Simulation summary

PBE gives the (001) surface of Ni3Ga2Sb2 (No. 12) (5.1 Å film) a mean distance to the nearest neighbour of 2.459 Å, a distance between the film's outermost nuclei of 3.507 Å and a shortest distance between two atoms of 2.397 Å.

PBE+D3(BJ) predicts that a sheet of BiVS2Se2 (Pm) (2 layers) has a mean distance to the nearest neighbour of 2.458 Å, a height between the outermost atoms of 8.625 Å and a mean spacing of the layers of 5.534 Å.

PBEsol predicts that the (001) surface of MnFe2Co2 (No. 12) (13.3 Å film) has a mean distance to the nearest neighbour of 2.383 Å, a distance between the film's outermost nuclei of 12.19 Å and a shortest distance between two atoms of 2.311 Å.

PBE+D3(BJ) predicts that an ultrathin sheet of MoSSe (No. 6) (2 layers) has a mean distance to the nearest neighbour of 2.443 Å, a height between the outermost atoms of 9.561 Å and a mean spacing of the layers of 6.186 Å.

PBE+D3(BJ) gives an ultrathin sheet of α-platinum(IV) oxide (No. 186) (5 layers) a mean distance to the nearest neighbour of 2.045 Å, a height between the outermost atoms of 18.93 Å and a mean spacing of the layers of 4.258 Å.

PBE gives the (001) surface of MgSiO3 (magnesium metasilicate) (No. 62) (9.7 Å film) a mean distance to the nearest neighbour of 1.825 Å, a distance between the film's outermost nuclei of 8.980 Å and a shortest distance between two atoms of 1.667 Å.

PBEsol predicts that the (110) surface of ScInN2 (No. 123) (9.1 Å film) has a mean distance to the nearest neighbour of 2.211 Å, a distance between the film's outermost nuclei of 6.929 Å and a shortest distance between two atoms of 2.139 Å.

PBEsol gives a (001) thin film of CaSi (calcium monosilicide) (about 10 Å thick, with Ba for the outermost Ca) a mean distance to the nearest neighbour of 2.731 Å, a height between the outermost atoms of 8.958 Å and a distance from a replaced site to the nearest atom of the rest of the film of 3.197 Å.

r2SCAN gives the (11-20) surface of Pb2TeS (No. 166) (4.4 Å film) a mean distance to the nearest neighbour of 2.795 Å, a distance between the film's outermost nuclei of 2.225 Å and a shortest distance between two atoms of 2.711 Å.

PBEsol gives the (001) surface of C11b TaNi2 (11.7 Å film) a mean distance to the nearest neighbour of 2.548 Å, a distance between the film's outermost nuclei of 10.27 Å and a shortest distance between two atoms of 2.536 Å.

LDA predicts that the (111) surface of CaF2 (Fm-3m) (9.2 Å film) has a mean distance to the nearest neighbour of 2.294 Å, a distance between the film's outermost nuclei of 7.678 Å and a shortest distance between two atoms of 2.289 Å.

LDA predicts that the (100) surface of epsilon-Cu3Sn (No. 59) (4.2 Å film) has a mean distance to the nearest neighbour of 2.549 Å, a distance between the film's outermost nuclei of 2.613 Å and a shortest distance between two atoms of 2.482 Å.